Task: estimate the r2SCAN with HSE06 band edges result for barium in contact with silicon(001) (remark: this method failed a lab check: a barrier's change between two nitrides or other such compounds on Si or Ge).
Answer: barrier height Φ_Bn 0.0713 eV and barrier height Φ_Bp 1.05 eV

Task: estimate the r2SCAN+rVV10 with HSE06 band edges result for a Fm-3m aluminum(100)/P4/nmm strontium hydride chloride (001) stack (remark: this method failed a lab check: a barrier's change between two metals on one substrate).
Answer: barrier height Φ_Bn 2.35 eV and barrier height Φ_Bp 2.69 eV

Q: What does r2SCAN with HSE06 band edges give for bismuth in contact with AlGaAs2(001) (remark: this method failed a lab check: a barrier's change between two contacts on one III–V crystal; this method failed a lab check: a barrier's change between two nitrides or other such compounds on Si or Ge)?
A: The barrier height Φ_Bn is 0.756 eV and the barrier height Φ_Bp is 0.984 eV.

Q: What does r2SCAN+rVV10 with HSE06 band edges give for ruthenium(0001)/brookite-type titanium dioxide (110)?
A: The barrier height Φ_Bn is 0.560 eV.
Measurements on Ru on TiO2 (rutile) find a Schottky barrier for electrons of 0.1 eV (n-type, in air).